Simulation summary

Mo thermal ALD on Mo(110) with MoI4 as the precursor and H2 as the co-reactant, doses: 10 Pa for 2 s then 100 Pa for 10 s, with 5 s purges by a mean-field microkinetic model on rev-vdW-DF2 (worse than guessing on published processes) (remark: this model missed its lab check; by-products leave only because the model's crowding weakens their binding; unlimited, CVD-like growth from an endless supply of gas; the outcome rests on a by-product's vapour pressure, which is very unsure) => net Mo atom uptake per ALD cycle at 400 °C 85 atoms/nm²
thermal ALD of MoSi2 on the Si-terminated (112) face of MoSi2 in its tetragonal structure (MoCl4 pulse then Si3H8 pulse), doses: 10 Pa for 2 s then 100 Pa for 10 s, with 5 s purges by a mean-field microkinetic model on r²SCAN+rVV10//rev-vdW-DF2 (worse than guessing on published processes) (remark: this model missed its lab check; some by-products' volatility is assumed; saturation is unsure, as dense layers rebuild the surface; no growth of MoSi2; that may be false, as this functional puts deposition too far uphill; not yet steady) => net Mo atom uptake per ALD cycle at 100 °C 0.0090 atoms/nm², net Si atom uptake per ALD cycle at 100 °C 0.00 atoms/nm²
thermal-mode ALD of Mo3Si, step 1 MoCl5, step 2 SiH4, on the Si-terminated Mo3Si(110) growth surface, doses: 10 Pa for 2 s then 100 Pa for 10 s, with 5 s purges by a mean-field microkinetic model on optB88-vdW//rev-vdW-DF2 (worse than guessing on published processes) (remark: this model missed its lab check; some by-products' volatility is assumed; no growth of Mo3Si; that may be false, as this functional puts deposition too far uphill; the amount may depend on the film's assumed reach) => net Mo atom uptake per ALD cycle at 200 °C 0.10 atoms/nm², net Si atom uptake per ALD cycle at 200 °C 0.20 atoms/nm²